Computed values

Compound & Symmetry & Case & Theory & Result \\
\hline
(100) PdGa3 surface & Cmcm & 8.5 Å film & HSE06 & near-Fermi-level density of states (DOS, window half-width ≈ 0.2 eV) 0.221 states/eV per atom \\
La2PdSi3 & Fmmm & neutral La vacancy (V_La) (next to 4 Pd and 8 Si), 24-atom cell & r2SCAN+SOC & near-Fermi-level density of states (DOS, window half-width ≈ 0.4 eV) 0.357 states/eV per atom \\
(100) Sc4TiO4Se4 surface & C2/m & 13.1 Å film & PBEsol & vacuum work function 3.91 eV \\
La5Ni5Cu2 & C2/m & - & r²SCAN & near-Fermi-level density of states (DOS, window half-width ≈ 0.4 eV) 0.667 states/eV per atom \\